DFT results

When BiLaLi$_{2}$Te$_{4}$ in P2/m is calculated with rMS-RPBEl, the formation energy from the elements is -0.96 eV per atom.

When Y$_{3}$MgC in Pm$\bar{3}$m is calculated with hybrid DFT (HSE06), the N(E) within ~0.2 eV of E$_{F}$ is 0.909 states/eV per atom.

We ran SG4 on CuCdLa$_{2}$ in Amm2 and found that its average volume per atom is 26.3 Å3/atom.

We ran DFT (PBEsol) on Rh$_{4}$Zr$_{4}$As$_{3}$P in P$\bar{4}$3m and found that its m$_{e}$* is 0.35 mₑ.

When alpha-PtTi is calculated with hybrid DFT (HSE06), the theoretical E$_{g}$ is 0.00 eV.

We ran r2SCAN+D3(BJ) on Sn$_{2}$Ti$_{3}$S$_{5}$Se$_{5}$ in P3m1 and found that its average volume per atom is 22.2 Å3/atom.

We ran PET-MAD-S 1.6 (machine-learned potential) on In$_{2}$Nb in P4/mmm and found that its Hill shear modulus is 37.78 GPa, its E$_{VRH}$ is 100.1 GPa, its elastic tensor component C$_{11}$ is 179.6 GPa, its elastic tensor component C$_{12}$ is 34.13 GPa, its elastic tensor component C$_{13}$ is 60.13 GPa and its elastic tensor component C$_{33}$ is 196.1 GPa.

When NbScMg$_{2}$O$_{6}$ in C2/m is calculated with MACE-MPA-0 (machine-learned potential), the lowest optical-branch frequency at the BZ center (negative for an imaginary mode) is -105.0 cm^-1.

We ran DFT (PBEsol) on AlSrNaF$_{6}$ in P312 and found that its static ε$_{r}$ is 7.8.

We ran evGW0@r2SCAN on chalcopyrite InLiS$_{2}$ and found that its theoretical E$_{g}$ is 3.97 eV. Measurements on InLiS2 (Pna21) find a band gap of 3.56 eV (298 K).

We ran PET-OMAD-S (machine-learned potential) on W$_{3}$TaC$_{2}$N$_{2}$ in P3m1 (remark: without LO-TO splitting) and found that its highest optical phonon frequency at Γ is 694 cm^-1.

When InTi$_{2}$HfC in P4/mmm is calculated with DFT (PBEsol), the formation energy from the elements is -0.59 eV per atom.

We ran HISS on PbTiSr$_{2}$O$_{6}$ in C2/m (remark: without LO-TO splitting) and found that its highest optical phonon frequency at Γ is 806 cm^-1.

When H$_{2}$InI$_{5}$ in P1 is calculated with PBEsol+D3(BJ), the average volume per atom is 30.8 Å3/atom.

When Si7C in Amm2 is calculated with DFT (r2SCAN), the D$_{calc}$ is 2.482 g/cm³, the mean nearest-neighbour (NN) spacing is 2.144 angstrom, the unit-cell edge length a is 3.646 angstrom, the length of lattice vector b is 7.361 angstrom, the c-axis lattice parameter is 10.40 angstrom and the mean first-shell distance at the Si site is 2.267 angstrom.

We ran hybrid DFT (HSE06) on TiNbGeSi$_{3}$ in C2 and found that its average volume per atom is 14.6 Å3/atom.

When LuY$_{2}$Mg$_{3}$ in P4/mmm is calculated with hybrid DFT (HSE06), the formation energy from the elements is -0.12 eV per atom.

We ran WC on Al$_{2}$GaBP$_{4}$ in Pmm2 and found that its average volume per atom is 18.0 Å3/atom.

When Si3GeN4O2 in P1 is calculated with DFT (r2SCAN), the maximum zone-centre vibrational frequency of the computational cell is 1010 cm^-1 and the ΔH$_{mix}$ relative to Ge$_{2}$N$_{2}$O (Cc) and Si$_{2}$N$_{2}$O (Cc) is 5.576 meV atom⁻¹.

We ran PBEsol+D3(BJ) on Mg$_{3}$CdSeTe$_{3}$ in Amm2 and found that its lowest optical-branch frequency at the BZ center (negative for an imaginary mode) is 30.16 cm^-1, its average high-frequency dielectric constant is 6.099 and its direction-averaged n(0) is 2.470.

When Co$_{9}$TiTa$_{2}$ in P$\bar{3}$m1 ((0001)-plane biaxial strain: +1.5%) is calculated with DFT (PBEsol) (remark: without LO-TO splitting), the highest optical phonon frequency at Γ is 289 cm^-1.

When HfSn$_{2}$GeN$_{4}$ in Cm (+2% uniaxial deformation along [010]) is calculated with DFT (r2SCAN), the lowest optical-branch frequency at the BZ center (negative for an imaginary mode) is 83.64 cm^-1, the average high-frequency dielectric constant is 8.534 and the direction-averaged n(0) is 2.921.

We ran hybrid DFT (HSE06) on PbCaSeO$_{6}$ in P312 and found that its K$_{0}$ is 103 GPa.

We ran DFT (r2SCAN) on KLi2BiS4 in I-42m and found that its m$_{e}$* is 0.65 mₑ.